Computed values

Crystal & Space group & Case & Theory & Result \\
\hline
Nb$_3$Ir & No. 223 & - & SCAN+rVV10 & mean density of states in a window of roughly ±0.4 eV centred on E$_F$ 0.648 states/eV per atom \\
MnFeSi8 & Cmmm & - & v2-sregTM & mean density of states in a window of roughly ±0.4 eV centred on E$_F$ 0.394 states/eV per atom; electron spin polarization in an energy window around E$_F$ -11.23 %; max. atomic spin moment m$_s$ 0.741 μ_B \\
L12 TiPd$_3$ & No. 221 & - & WC & mean density of states in a window of roughly ±0.4 eV centred on E$_F$ 0.904 states/eV per atom \\
Ni3WB4 & Cm & - & r2SCAN+rVV10 & mean density of states in a window of roughly ±0.4 eV centred on E$_F$ 0.395 states/eV per atom; ΔH$_{mix}$ relative to WB (Cmcm) and NiB (Cmcm) 102.4 meV atom⁻¹ \\
Ti$_2$Mo$_2$Se$_5$Te$_3$ & No. 156 & in the unit cell of W$_2$Mo$_2$Se$_5$Te$_3$ & HSE & mean density of states in a window of roughly ±0.4 eV centred on E$_F$ 0.199 states/eV per atom \\
ScPtNiZn & No. 22 & - & r2SCAN+rVV10 & mean density of states in a window of roughly ±0.4 eV centred on E$_F$ 0.390 states/eV per atom \\
LaNi$_2$As$_2$ & No. 69 & - & HSE & mean density of states in a window of roughly ±0.4 eV centred on E$_F$ 0.292 states/eV per atom \\
PtZn$_2$Al & No. 123 & - & r2SCAN+SOC & mean density of states in a window of roughly ±0.4 eV centred on E$_F$ 0.246 states/eV per atom \\
SiGe & No. 45 & - & HISS & mean density of states in a window of roughly ±0.4 eV centred on E$_F$ 0.030 states/eV per atom; frequency of the highest optical mode at Γ in the computed cell 448.5 1/cm; mixing energy relative to Si and Ge in the Ia$\bar{3}$ structure 15.51 meV atom⁻¹ \\
Nb2NiAl3 & P63/mmc & - & LDA & mean density of states in a window of roughly ±0.4 eV centred on E$_F$ 0.462 states/eV per atom \\
Hf2ZrPd3Zn6 & Imm2 & - & r2SCAN+rVV10 & mean density of states in a window of roughly ±0.4 eV centred on E$_F$ 0.391 states/eV per atom \\
TaV$_5$ & No. 12 & - & mBEEF & mean density of states in a window of roughly ±0.4 eV centred on E$_F$ 1.599 states/eV per atom \\
Hf2GaO & Cm & - & GGA-PBEsol & mean density of states in a window of roughly ±0.4 eV centred on E$_F$ 0.621 states/eV per atom \\
BaZnGe & No. 63 & - & HISS & mean density of states in a window of roughly ±0.4 eV centred on E$_F$ 0.143 states/eV per atom \\
IrSiGe & No. 31 & - & LDA & mean density of states in a window of roughly ±0.4 eV centred on E$_F$ 0.373 states/eV per atom; frequency of the highest optical mode at Γ in the computed cell 447.9 1/cm \\
In6N2P2SbAs & P1 & - & GGA-PBEsol & mean density of states in a window of roughly ±0.4 eV centred on E$_F$ 0.091 states/eV per atom; arithmetic mean of the Voigt and Reuss shear moduli 29.80 GPa; VRH-averaged elastic modulus E 78.60 GPa; Poisson's ratio (Voigt–Reuss–Hill average) 0.319; empirical-model Hv 4.500 GPa; longitudinal sound velocity v$_l$ (polycrystalline) 4.385 km s⁻¹ \\
Y$_3$Au$_3$Ag$_3$Al$_2$Ga & No. 44 & - & GGA-PBEsol & mean density of states in a window of roughly ±0.4 eV centred on E$_F$ 0.377 states/eV per atom \\
Pd$_5$PtGe$_3$ & No. 38 & - & r2SCAN+rVV10 & mean density of states in a window of roughly ±0.4 eV centred on E$_F$ 0.229 states/eV per atom \\
Hf$_3$TiSn$_8$ & No. 89 & - & optPBE-vdW & mean density of states in a window of roughly ±0.4 eV centred on E$_F$ 0.686 states/eV per atom \\
Co4Hf3V & Im-3m & - & HSE & mean density of states in a window of roughly ±0.4 eV centred on E$_F$ 0.378 states/eV per atom; electron spin polarization in an energy window around E$_F$ 39.85 %; arithmetic mean of the Voigt and Reuss shear moduli 89.32 GPa; VRH-averaged elastic modulus E 220.4 GPa; frequency of the highest optical mode at Γ in the computed cell 222.9 1/cm; max. atomic spin moment m$_s$ 1.693 μ_B \\
Ca2VO4 & Fd-3m & - & AM05 & mean density of states in a window of roughly ±0.4 eV centred on E$_F$ 0.437 states/eV per atom; electron spin polarization in an energy window around E$_F$ 94.69 %; max. atomic spin moment m$_s$ 0.905 μ_B \\
Pd2Co5NiGe4 & Fmm2 & - & MGGAC & mean density of states in a window of roughly ±0.4 eV centred on E$_F$ 0.366 states/eV per atom; electron spin polarization in an energy window around E$_F$ -34.62 %; max. atomic spin moment m$_s$ 1.550 μ_B \\
W$_2$O$_2$ClF$_5$ & No. 12 & - & LDA & mean density of states in a window of roughly ±0.4 eV centred on E$_F$ 0.563 states/eV per atom \\
HfTa$_2$Nb$_3$N$_6$ & No. 187 & - & OFR2 & mean density of states in a window of roughly ±0.4 eV centred on E$_F$ 0.226 states/eV per atom \\
TaVAl & No. 74 & - & r²SCAN & mean density of states in a window of roughly ±0.4 eV centred on E$_F$ 0.766 states/eV per atom; frequency of the highest optical mode at Γ in the computed cell 535.3 1/cm \\
MgZr$_3$ & No. 69 & - & HSE12s & mean density of states in a window of roughly ±0.4 eV centred on E$_F$ 0.836 states/eV per atom \\
Y$_4$AsBi$_2$Sb & No. 65 & - & HSE & mean density of states in a window of roughly ±0.4 eV centred on E$_F$ 0.099 states/eV per atom; frequency of the highest optical mode at Γ in the computed cell 195.8 1/cm; ΔH$_{mix}$ relative to Y$_4$AsSb$_3$ (Cmmm) and Y$_4$AsBi$_3$ (Cmmm) 10.49 meV atom⁻¹ \\
Ti$_2$MoAlC$_2$ & No. 156 & - & LDA & mean density of states in a window of roughly ±0.4 eV centred on E$_F$ 0.382 states/eV per atom \\
Ti$_2$VSi$_2$ & No. 127 & - & AM05 & mean density of states in a window of roughly ±0.4 eV centred on E$_F$ 0.614 states/eV per atom \\
Mo$_2$GeSi$_3$ & No. 123 & - & r²SCAN & mean density of states in a window of roughly ±0.4 eV centred on E$_F$ 0.115 states/eV per atom \\
Zr$_2$Ti$_4$CuAgN$_2$ & No. 139 & - & HSE & mean density of states in a window of roughly ±0.4 eV centred on E$_F$ 0.485 states/eV per atom; arithmetic mean of the Voigt and Reuss shear moduli 105.9 GPa; VRH-averaged elastic modulus E 264.2 GPa; frequency of the highest optical mode at Γ in the computed cell 652.1 1/cm; Poisson's ratio (Voigt–Reuss–Hill average) 0.248; longitudinal sound velocity v$_l$ (polycrystalline) 7.025 km s⁻¹ \\
La$_2$Se & No. 36 & - & LDA & mean density of states in a window of roughly ±0.4 eV centred on E$_F$ 1.306 states/eV per atom \\